Compound	Space group	Case	Theory	Remark	Formation energy E_f [eV]
potassium niobium oxide	Amm2, orthorhombic	neutral Nb vacancy, in-plane strain: -1% biaxial, plane: (100), cell size: 30 atoms, μi = μi(pure element)	DFT (PBEsol)	-	13.33
Sc2InN3	I4/mmm	neutral O interstitial, 30-atom cell, from the pure elements	DFT (LDA)	doubtful: it includes the strain energy of another functional's geometry	-0.36
WNbTe4	P-6m2, hexagonal	neutral antisite W on the Nb sublattice, relative to the pure elements, supercell of 24 atoms	MACE-MPA-0 (machine-learned potential)	doubtful: it includes the strain energy of another functional's geometry	1.37
PbGeSi14	P-42m, tetragonal	neutral Ge self-interstitial, relative to the pure elements, supercell of 32 atoms	DFT (PBE)	doubtful: it includes the strain energy of another functional's geometry	2.45